## amorphous InGaZnO4 of low density (5.24 g/cm³), H atom (neighbours Zn at 1.74 Å (which has 4 O); nearest O at 2.22 and 2.39 Å) with the most spin in its sphere at interstitial H (charge 0; as H on metal; nearest metals Zn at 1.7 Å, Zn at 2.3 Å, Zn at 2.9 Å, Ga at 3.1 Å and In at 3.4 Å)
r2SCAN results
remark: a learned potential made the glass; this form is never the stable one in HSE06
¹H isotropic hyperfine coupling constant: 1047 MHz
smallest-magnitude eigenvalue of the ¹H hyperfine matrix: 1044 MHz
intermediate-magnitude principal value of the ¹H hyperfine tensor: 1047 MHz
A_max(¹H) (hyperfine principal value of largest magnitude): 1048 MHz